{"formula": "La2S3", "sg": "Pnma", "case": "P on S's site, site 4c at 0.15 0.25 0.78", "xc": "DD-RSH-CAM", "transition level (+1/+3) above E_v [eV]": 0.75, "transition level (+1/+3) below E_c [eV]": 1.16}
{"formula": "Sr4BiI5", "sg": "C2/m", "case": "I vacancy, site 4i at 0.33 0 0.65", "xc": "r²SCAN+rVV10 with HSE06 band edges", "donor level (0/+1) above E_v [eV]": 1.07, "donor level (0/+1) below E_c [eV]": 0.91}
{"formula": "Pb5Zr4TiO15", "sg": "Cm", "case": "Yb on Pb's site, site 2a at -0.0 0 0.41", "xc": "r²SCAN with HSE06 band edges", "donor level (0/+1) above E_v [eV]": 2.46, "donor level (0/+1) below E_c [eV]": 1.53, "acceptor level (−1/0) above E_v [eV]": 3.57, "acceptor level (−1/0) below E_c [eV]": 0.43, "double acceptor level (−2/−1) above E_v [eV]": 3.72, "double acceptor level (−2/−1) below E_c [eV]": 0.28}
{"formula": "CuScS2", "sg": "P3m1", "case": "V on Sc's site", "xc": "r²SCAN with HSE06 band edges", "acceptor level (−1/0) above E_v [eV]": 0.87, "acceptor level (−1/0) below E_c [eV]": 1.02}
{"formula": "GaZnLa3Se7", "sg": "P6_3, #173", "case": "Ga_Zn", "xc": "r²SCAN+rVV10 with HSE06 band edges", "donor level (0/+1) above E_v [eV]": 1.05, "donor level (0/+1) below E_c [eV]": 1.40, "acceptor level (−1/0) above E_v [eV]": 1.31, "acceptor level (−1/0) below E_c [eV]": 1.14}
{"formula": "Ti3Ca2O8", "sg": "C2/m, #12", "case": "H_i", "xc": "r²SCAN with HSE06 band edges", "remark": "further charges may be stable", "donor level (0/+1) above E_v [eV]": 3.73, "donor level (0/+1) below E_c [eV]": 0.68}
{"formula": "Al5C3N", "sg": "P6_3/mmc, #194", "case": "C_i", "xc": "HSE06", "donor level (0/+1) above E_v [eV]": 0.85, "donor level (0/+1) below E_c [eV]": 1.46, "acceptor level (−1/0) above E_v [eV]": 1.48, "acceptor level (−1/0) below E_c [eV]": 0.84, "double acceptor level (−2/−1) above E_v [eV]": 1.60, "double acceptor level (−2/−1) below E_c [eV]": 0.72}
{"formula": "InHgAsSe", "sg": "R3m, #160", "case": "As_Se", "xc": "HSE06", "donor level (0/+1) above E_v [eV]": 0.00, "donor level (0/+1) below E_c [eV]": 0.20, "acceptor level (−1/0) above E_v [eV]": 0.02, "acceptor level (−1/0) below E_c [eV]": 0.18}
{"formula": "monoclinic AlNbO4", "sg": "C2/m", "case": "Al vacancy", "xc": "r²SCAN with HSE06 band edges", "remark": "further charges may be stable", "double donor level (+1/+2) above E_v [eV]": 1.26, "double donor level (+1/+2) below E_c [eV]": 3.86, "transition level (−1/+1) above E_v [eV]": 1.81, "transition level (−1/+1) below E_c [eV]": 3.30, "triple acceptor level (−3/−2) above E_v [eV]": 2.42, "triple acceptor level (−3/−2) below E_c [eV]": 2.70}
{"formula": "C22H14", "sg": "P2_1, #4", "case": "Va_H, site at 0.28 0.11 0.93, multiplicity 2, Wyckoff letter a", "xc": "r²SCAN+rVV10 with HSE06 band edges", "acceptor level (−1/0) above E_v [eV]": 2.49, "acceptor level (−1/0) below E_c [eV]": 0.48}
{"formula": "Th2O9P2", "sg": "Cmce, #64", "case": "F_O, site at 0 0 0, multiplicity 4, Wyckoff letter a", "xc": "DD-RSH-CAM", "donor level (0/+1) above E_v [eV]": 7.77, "donor level (0/+1) below E_c [eV]": 1.50}
{"formula": "MgCN2", "sg": "P6_3/mmc, #194", "case": "O_N", "xc": "HSE06", "donor level (0/+1) above E_v [eV]": 3.17, "donor level (0/+1) below E_c [eV]": 1.80, "acceptor level (−1/0) above E_v [eV]": 3.38, "acceptor level (−1/0) below E_c [eV]": 1.59}